Compound	Space group	Case	Functional	Remark	Result
AuBe5	F-43m, no. 216	structure optimized with r2SCAN	PBEsol + Boltzmann transport with a constant mean free path	the same calculation in r2SCAN missed its lab check	normal Hall coefficient at 295 K (low field, negative for n-type conduction) -1.32 ×10⁻¹⁰ m³/C
amorphous Al2O3 film surface with an areal OH density of 7.2/nm²	-	reaction [C5H7O2]* + Mo(NtBu)2(NMe2)2 → NMe2* + [C5H7O2]Mo(NtBu)2(NMe2)* (Mo(NtBu)2(NMe2)2 = bis(tert-butylimido)bis(dimethylamido)molybdenum) at a full inhibitor layer of acetylacetone (enol) (bound by Hacac + OH* → C5H7O2* + H2O; 3.6 per nm²), less one molecule per cell,, A = 1.11 nm² per cell	rev-vdW-DF2//r²SCAN+rVV10	not checked against measurements; a lower path may exist; crowded by its periodic images; one patch of a glass that a learned potential made; the slab has a lower form	ΔE‡ (from the adsorbed state) 2.77 eV
Si3Ge (P-4m2) with Sb on 4.17% of the Si sites (1.5×10²¹ cm⁻³)	-	ordered alloy, periodic array of neutral dopants, site beside 2 Si and 2 Ge, at the undoped r2SCAN lattice, site symmetry mm2, no spin-orbit coupling	HSE06 on r²SCAN geometries	this method missed its lab check; another form is close in energy, and other methods may prefer it; the sampled k-points may miss some valleys	height of the Fermi level above the valence band top 1.370 eV; electron optical effective mass 0.442 m_0; Drude plasma frequency 2.17 eV
(201)[010] symmetric tilt grain boundary in C11b MoSi2	-	-	r²SCAN	-	min. Mo-Mo interatomic distance, d_min 3.08 Å; minimum Mo-Si internuclear distance 2.39 Å; min. Si-Si interatomic distance, d_min 2.20 Å
4H-silicon carbide	-	carbon-on-silicon antisite neighboring phosphorus incorporated on the silicon sublattice, 4H polytype, charge +1, C1 symmetry, local vibrational mode: the highest of 7, mostly of atoms other than the defect's C and P, in a phonon gap	PBEsol at r²SCAN's lattice	its lab check passed, but had no case like this	mode frequency (harmonic) 716 cm^-1
scandium trialuminide	Pm-3m, no. 221	silicon incorporated on the scandium sublattice	RPBE	not checked against measurements	ΔEf relative to the most stable Si site (Al-rich limit set by E_f = 0 for a native defect) 0.36 eV; ΔEf relative to the most stable Si site (Sc-rich limit set by E_f = 0 for a native defect) 3.33 eV; formation energy relative to the most stable Si site, at the midpoint of the chemical potential range 1.84 eV
Co(0001) with adsorbed CH3CN	-	-	r²SCAN+rVV10//rev-vdW-DF2	the same calculation in rev-vdW-DF2 missed its lab check on binding energies	free energy of adsorption with harmonic vibrational contributions at 200 °C and 10 Pa -0.71 eV; free energy of adsorption with harmonic vibrational contributions at 300 °C and 10 Pa -0.45 eV; free energy of adsorption with harmonic vibrational contributions at 400 °C and 10 Pa -0.20 eV
O-deficient, In-doped monoclinic HfO2 (P21/c), 12.5% of cation sites holding In and 3.12% of O sites empty for charge neutrality	-	0 GPa, Hf28In4O62 quasirandom supercell, single configuration	GGA-PBEsol	-	mean static dielectric constant at fixed strain 17.6; smallest eigenvalue of the static εr tensor at zero strain change 15.1; intermediate principal value of the clamped static dielectric tensor 17.9; largest principal static dielectric constant at fixed strain 19.8
alpha-quartz silica	P3_221, no. 154	interstitial nitrogen	HSE	a lower state may be missing; a further charge may be stable; this method missed its lab check	lowest stable net charge -3 e
near-interfacial V_O center in the Al2O3 (amorphous)/β-Ga2O3(-201) stack	-	z = 3.4 Å into a-Al2O3 (z = 0 at interface 2), bonding neighbors: 3 Al	HSE	one site in one model; one charge is only metastable; a nearby site is lower; a lower state of another sort isn't counted; a lower structure may be missing; this method missed its lab check	E(+2/0) − EV, with EV of amorphous Al2O3 3.52 eV; energy from the +2/0 transition level up to the amorphous Al2O3 CBM 1.92 eV
the reaction AlHBr* → AlBr* + H* on Mo(110)	-	-	r²SCAN+rVV10//rev-vdW-DF2	this method puts whole depositions too far uphill; a bond is so stretched that an adsorbate may be little more than its pieces	reaction energy for separately adsorbed reactants and products -0.27 eV
hydrogenated amorphous silicon carbon nitride (SiCN:H) with 39 at.% H (model composition Si36N22C28H54)	-	reaction Si-CH3 + NH3 → Si-NH2 + CH4 of one molecule with one Si-CH3 bond, for one representative 1.87 Å Si–C bond, attacked Si coordinated by 1 N and 3 C, leaving C by 3 H and 1 Si, at 105°, 113° and 116° to the breaking bond	PBE0-D3(BJ) on r²SCAN+rVV10 geometries	not checked against measurements; the glass is a bond-switching model	pre-reactive complex energy relative to the separated reactants (free molecule and empty glass) 1.33 eV